clean Mo(110), tricarbonyl(trimethylenemethane)ruthenium adsorbed on a full inhibitor layer of (dimethylamino)trimethylsilane (bound by SiMe3(NMe2) → SiC5H14N* + ½ H2; 2.0 per nm²), less one molecule per cell,, 1.54 nm² periodic slab model | r2SCAN+rVV10 (remark: the adsorbed molecule has taken so much charge that it has all but reacted) | shortest distance from the molecule's O to the surface's Mo 2.10 angstrom | shortest distance from the molecule's C to the surface's Mo 2.14 angstrom | Δz of the precursor's Ru from the undisturbed layer's top heavy atom, positive above it -2.4 angstrom | net molecular charge in the adsorbed state (Bader partitioning) -3.17 e